Simulation summary

HSE run on Rb2KNaPt2C4 (No. 8) finished: volume = 24.5 Å³/atom